Calculated properties

V_O containing one H in amorphous In_3Hf_1Zn_2O_x, H bound to a pair of In atoms at distances of 1.75 and 2.36 Å, q = -1, no O closer to H than the one at 2.52 Å by r2SCAN (remark: a learned potential made the glass; this method's wavenumbers just missed their lab check) -> frequency of the highest harmonic H mode 1693 cm^-1, Bader atomic charge of H -0.42 e
amorphous indium hafnium oxide (In:Hf = 5:1 in atomic ratio) with interstitial hydrogen, q = -1, H–In = 1.81 Å, nearest O at 2.62 Å from H by r2SCAN (remark: a learned potential made the glass; this method's wavenumbers just missed their lab check) -> frequency of the highest harmonic H mode 1418 cm^-1, Bader atomic charge of H -0.41 e